{"formula": "ordered Cs0.5Rb0.5VN2", "sg": "#216", "xc": "PBEsol", "G_H [GPa]": 41.03, "VRH-averaged elastic modulus E [GPa]": 109.7, "frequency of the highest optical mode at Γ in the computed cell [1/cm]": 1053, "ν (Hill average)": 0.337, "longitudinal sound velocity v_l (polycrystalline) [km/s]": 6.135, "v_t (polycrystal) [km/s]": 3.041}
{"formula": "InGaTeS2", "sg": "#36", "xc": "r2SCAN+D3(BJ)+SOC", "effective mass of electrons [mₑ]": 0.21}
{"formula": "LiSr2CuO4", "sg": "P4/mmm", "xc": "SevenNet-0 (machine-learned potential)", "ΔE_f [eV atom⁻¹]": -1.96}
{"formula": "Na3AsS4", "sg": "#31", "xc": "AM05", "ΔE_f [eV atom⁻¹]": -0.70}
{"formula": "Ta4NbMo2", "sg": "Cmmm", "xc": "PET-OMat-S (machine-learned potential)", "ΔE_f [eV atom⁻¹]": 0.02}
{"formula": "PbSiO4", "sg": "P2/c", "xc": "PBEsol", "G_H [GPa]": 82.04, "VRH-averaged elastic modulus E [GPa]": 214.3, "ν (Hill average)": 0.306, "longitudinal sound velocity v_l (polycrystalline) [km/s]": 6.107, "v_t (polycrystal) [km/s]": 3.230, "θ_D from elastic constants [K]": 490.4}
{"formula": "VGeO4", "sg": "#82", "case": "-1% uniaxial strain along [001]", "xc": "PET-OMat-S (machine-learned potential)", "atomic volume [Å³/atom]": 19.1}
{"formula": "Na5CuO2Te", "sg": "#123", "xc": "HSE06", "calculated E_g^dir [eV]": 2.810}
{"formula": "AlNbO4", "sg": "F-43m", "xc": "MACE-MPA-0 (machine-learned potential)", "softest optical mode frequency at q = 0 (negative if unstable) [1/cm]": 48.58}
{"formula": "rubidium gold iodide (Rb3AuI2)", "sg": "#139", "xc": "r2SCAN", "effective mass of electrons [mₑ]": 0.61}
{"formula": "TiPdCuIn", "sg": "F-43m", "xc": "LDA", "density of states N(E) averaged over approximately E_F ± 0.2 eV [states/eV per atom]": 0.478, "Fermi-surface average of v_F [10⁵ m/s]": 3.370}
{"formula": "Ti5Co intermetallic", "sg": "#123", "xc": "PBEsol", "atomic volume [Å³/atom]": 15.2}
{"formula": "ordered Mg0.2Cd0.8Te", "sg": "#82", "xc": "PBEsol", "hole effective mass (harmonic mean over directions) [mₑ]": 0.201, "G_H [GPa]": 13.50, "VRH-averaged elastic modulus E [GPa]": 36.42, "C11 [GPa]": 54.87, "C12 [GPa]": 30.85}
{"formula": "Ti4C3Si", "sg": "Pmm2", "xc": "PBEsol+DMFT", "long-time d-shell moment in the paramagnet (maximum over sites) [Bohr magnetons]": 0.103, "largest instantaneous d-electron local moment [Bohr magnetons]": 1.541, "ratio of the quasiparticle effective mass to the band mass": 1.116}
{"formula": "magnesium platinum palladium boride (Mg2Pt4Pd2B)", "sg": "#139", "xc": "HSE06", "density of states N(E) averaged over approximately E_F ± 0.2 eV [states/eV per atom]": 0.254}
{"formula": "Mg2AsN3", "sg": "Cmc21", "xc": "r2SCAN", "unit-cell edge length a [Å]": 9.929, "length of lattice vector b [Å]": 5.746, "lattice constant c [Å]": 5.036, "density ρ [g cm⁻³]": 3.827, "average distance from each atom to its closest neighbor [Å]": 1.875, "avg. distance from Mg to its 4 NNs [Å]": 2.092}
{"formula": "hafnium tin hydride (Hf3SnH)", "sg": "#221", "xc": "PBEsol", "atomic volume [Å³/atom]": 16.9}
{"formula": "barium telluride (BaTe)", "sg": "#221", "case": "-1.5% biaxial strain in the (001) plane, other dimensions held", "xc": "PBEsol", "ΔE vs. the undeformed cell [meV/atom]": 5.438, "mean in-plane stress σ_∥ (positive = tensile) [GPa]": -1.563}
{"formula": "Ag2B2SeS3", "sg": "P1", "xc": "r2SCAN", "mean electronic dielectric constant ε_∞": 5.713, "isotropically averaged refractive index n(λ → ∞)": 2.390}
{"formula": "Ge4Sn2S4TeSe", "sg": "#8", "xc": "PBEsol", "atomic volume [Å³/atom]": 22.4}
{"formula": "ordered Zr0.5Ti0.5Ta5", "sg": "#12", "xc": "r2SCAN", "calculated band-gap energy [eV]": 0.00}
{"formula": "KCdPO4", "sg": "#82", "xc": "optB88-vdW", "remark": "doubtful", "hole effective mass (harmonic mean over directions) [mₑ]": 5.464}
{"formula": "copper lead arsenide (CuPb2As3)", "sg": "#9", "case": "-1.5% biaxial strain in the (010) plane", "xc": "HISS+SOC", "density of states N(E) averaged over approximately E_F ± 0.4 eV [states/eV per atom]": 0.091}
{"formula": "palladium copper silver oxide (Pd3CuAg2O6)", "sg": "#10", "xc": "PBEsol", "remark": "without LO-TO splitting", "highest Γ-point phonon frequency [1/cm]": 605}